Computed values

Formula  Symmetry  System  Theory  Remark  Formation energy from the elements [eV atom⁻¹]
Nb₃W₂Si₃  P6₃/mcm  -  MACE-MPA-0 (machine-learned potential)  -  -0.4
CaCdS₂O₈  Amm2  -  PBEsol+D3(BJ)  -  -1.9
MgSnAs₂  P3m1  -  PET-OMAD-S (machine-learned potential)  -  -0.2
ZnMnF₄  P4/mmm  -  r2SCAN+rVV10  doubtful: it includes the strain energy of another functional's geometry  -2.7
Ti₃Nb₃Al₂C₄  P3m1  -  r²SCAN  -  -0.8
Ti₂NbMoSi₄  Pmm2  -  MS2  -  -0.3
FeGeSi  Ima2  spins ferromagnetic  GGA-PBEsol  -  -0.3
LiBSiO₄  I4̄  -  GGA-PBEsol  -  -2.6